## Nb5Si2P (space group Fmmm)
PBEsol results
DOS within ~0.4 eV of EF: 0.515 states/eV per atom

## Cu2NbTi2W (space group P4mm, tetragonal)
HSE06 results
DOS within ~0.4 eV of EF: 0.595 states/eV per atom
energy relative to the composition-weighted average of TiWCu and TiNbCu in their P4/nmm forms: 8.399 meV atom⁻¹

## Y2Au2ZnHg2 (space group Cm)
PBEsol results
DOS within ~0.4 eV of EF: 0.524 states/eV per atom
energy relative to the composition-weighted average of Y2Au2Zn3 and Y2Au2Hg3 in their C2/m forms: -4.913 meV atom⁻¹

## As2Nb3P (space group Imm2, orthorhombic), neutral antisite As on the P sublattice, periodic cell with 36 atoms
r²SCAN+SOC results
DOS within ~0.4 eV of EF: 0.240 states/eV per atom

## Au6Pd (space group P4/mmm, tetragonal), substitutional Hg impurity at the Au site (10-fold site), on 1 of 24 sublattice sites
HSE06 results
DOS within ~0.4 eV of EF: 0.229 states/eV per atom

## CuPd2Sn (space group P4/mmm, tetragonal)
HSE06 results
DOS within ~0.4 eV of EF: 0.391 states/eV per atom

## Ge3Ni2Sc (space group Fmmm, orthorhombic), substitutional Co impurity at the Ni site (5-fold site), on 1 of 8 sublattice sites
BEEF-vdW results
DOS within ~0.4 eV of EF: 0.546 states/eV per atom

## C6HfTa5 (space group P4/mmm, tetragonal), substitutional B impurity at the C site (site 3 of 4), on 1 of 24 sublattice sites
HSE06 results
DOS within ~0.4 eV of EF: 0.240 states/eV per atom

## Pt4Sc5Zn (space group P4/mmm, tetragonal)
r²SCAN results
DOS within ~0.4 eV of EF: 0.568 states/eV per atom

## C54 Si2Ti, substitutional Cr impurity at the Si site, on 1 of 24 sublattice sites
HSE03 results
DOS within ~0.4 eV of EF: 0.339 states/eV per atom

## Co6Ge2Si (space group P-62m, hexagonal)
HSE06 results
remark: doubtful: the cells may be in different spin or electronic states, so their differences needn't come from the stated change
DOS within ~0.4 eV of EF: 0.340 states/eV per atom
spin polarisation near the Fermi level: -30.89 %
largest on-site spin moment: 1.776 μ_B

## InPd6W (space group P4/mmm, tetragonal)
r²SCAN results
DOS within ~0.4 eV of EF: 0.624 states/eV per atom

## B4Y (space group P4/mbm, tetragonal), substitutional N impurity at the B site (site 1 of 3), on 1 of 32 sublattice sites
r²SCAN+rVV10 results
DOS within ~0.4 eV of EF: 0.125 states/eV per atom

## Hf3S7SeTa (space group P3m1, trigonal), neutral vacant Hf site (site 3 of 3), periodic cell with 36 atoms
LDA results
DOS within ~0.4 eV of EF: 0.313 states/eV per atom

## Ir7V (space group Fm-3m, cubic)
HISS results
DOS within ~0.4 eV of EF: 0.575 states/eV per atom

## Ge2SbSc4 (space group I-42d, tetragonal)
r²SCAN results
DOS within ~0.4 eV of EF: 0.736 states/eV per atom

## B2Nb3 (space group P4/mbm, tetragonal), substitutional Al impurity at the Nb site (6-fold site), on 1 of 18 sublattice sites
HSE06 results
DOS within ~0.4 eV of EF: 0.261 states/eV per atom

## AlAu (space group P4/nmm, tetragonal)
HSE06 results
DOS within ~0.4 eV of EF: 0.228 states/eV per atom

## 2H-S2Ta (space group P63/mmc, hexagonal), substitutional Cd impurity at the Ta site, on 1 of 8 sublattice sites
r²SCAN-L results
remark: doubtful: the cells may differ in a second way, such as a distortion that only some of them made, so their differences needn't come from the stated change
DOS within ~0.4 eV of EF: 0.546 states/eV per atom

## Al4CuIrRu2 (space group P4/mmm, tetragonal), substitutional Cd impurity at the Al site, on 1 of 16 sublattice sites
HSE06 results
DOS within ~0.4 eV of EF: 0.217 states/eV per atom

## Ni5Ta (space group F-43m, cubic), neutral antisite Ni on the Ta sublattice, periodic cell with 24 atoms
TM results
DOS within ~0.4 eV of EF: 1.185 states/eV per atom
spin polarisation near the Fermi level: -14.49 %

## Ag7Au2 (space group P-31m, trigonal), substitutional Pt impurity at the Ag site (next to 10 Ag and 2 Au), on 1 of 21 sublattice sites
PBEsol results
remark: doubtful
DOS within ~0.4 eV of EF: 0.241 states/eV per atom

## AsCuPdSbSr (space group Cmme, orthorhombic), substitutional Ge impurity at the As site, on 1 of 6 sublattice sites
LDA results
DOS within ~0.4 eV of EF: 0.407 states/eV per atom

## AlTi2Zn (space group P4/mmm, tetragonal), neutral antisite Ti on the Al sublattice, periodic cell with 32 atoms
OFR2 results
DOS within ~0.4 eV of EF: 0.994 states/eV per atom

## NiSi2 (space group I4/mmm), Mn substituting for Ni, under -0.75% of biaxial strain in the (001) plane, 1 in 8
PBEsol results
DOS within ~0.4 eV of EF: 0.244 states/eV per atom

## CaO4Ti2 (space group Cmcm, orthorhombic), substitutional Na impurity at the Ti site, on 1 of 12 sublattice sites
r²SCAN results
DOS within ~0.4 eV of EF: 0.353 states/eV per atom

## 2H-NbSe2, substitutional Sc impurity at the Nb site, doped with 25% scandium
r²SCAN results
DOS within ~0.4 eV of EF: 0.749 states/eV per atom

## MoReS8V2 (space group Pmm2, orthorhombic)
TM results
DOS within ~0.4 eV of EF: 0.300 states/eV per atom

## phi-AgIn2 (space group I4/mcm)
WC results
remark: doubtful
DOS within ~0.4 eV of EF: 0.354 states/eV per atom

## Ga5Rh2 (space group P-1, triclinic), neutral vacant Ga site (9-fold site), periodic cell with 28 atoms
PBEsol results
DOS within ~0.4 eV of EF: 0.283 states/eV per atom

## Mg2PdAu6 (space group C2/m), Cd substituting for Mg, 1 in 8
r²SCAN results
DOS within ~0.4 eV of EF: 0.278 states/eV per atom

## Ag2MoPd9 (space group P4/mmm, tetragonal), neutral interstitial O, periodic cell with 24 atoms
HSE06 results
DOS within ~0.4 eV of EF: 0.472 states/eV per atom